rhombohedral LAO (R-3c, no. 167), Vac_{O}-N_{O}, charge +3, atom: Al with 4 O at 1.75 to 1.84 Å and 1 N at 1.87 Å, 1.9 Å from the defect by r²SCAN ΔSCF (remark: such values missed their lab check, which had only other elements) => Al 2p core-level shift (CLS) referenced to the ideal bulk crystal -0.03 eV, initial-state contribution to the Al 2p core-level shift relative to the perfect crystal 0.03 eV, final-state term of the Al 2p CLS (referenced to the defect-free bulk) -0.06 eV
aqueous-phase silicon–oxygen bond scission by H2PO4⁻ in silicon oxynitride modeled as the Si(NH2)3-OSiH3 cluster, with 3 extra explicit water molecules and 1 M etchant, via an associative route by ωB97M-V/SMD//B3LYP-D4 (remark: this method missed its lab check; in ωB97M-V/SMD it lies below a neighboring minimum, so is no barrier from that side) => free energy of the third activated complex (H transfer) relative to the sum of the individual reactant free energies at 25 °C 4.5 kJ mol⁻¹
amorphous 1:4:1 indium-gallium-zinc oxide, In atom (with a share of the trapped electrons; neighbours O at 2.14, 2.23, 2.42 and 2.47 Å; nearest metal Zn at 2.71 Å; 4.24 Å from the defect) at interstitial H (charge -1; as a hydroxyl; nearest metals Ga at 2.4 Å, Zn at 2.5 Å, Ga at 2.8 Å, In at 2.8 Å and Zn at 3.0 Å) by HSE06 ΔSCF on r²SCAN geometries (remark: not checked against measurements; a learned potential made the glass; metals trap two of the electrons, and in HSE06 such forms are almost never as stable as charge +1; without the cell's charged background, about 0.2 eV higher per unit of positive charge) => In 3d core-level binding energy shift relative to the In average in the defect-free film -0.76 eV
hexagonal gallium nitride, Sc_{Ga}-Mn_{Ga}, charge +2, spin 1, about Cs symmetry, nucleus: N with 1 Mn at 1.80 Å and 3 Ga at 2.04 Å, 1.8 Å from the atom with the most spin, mean of 2 alike by r²SCAN on HSE06 geometries (remark: in a test radical the isotropic part was over 25% off the all-electron value) => isotropic ¹⁴N hfcc -1.40 MHz, ¹⁴N anisotropic hyperfine constant b (A∥ = a + 2b) -1.60 MHz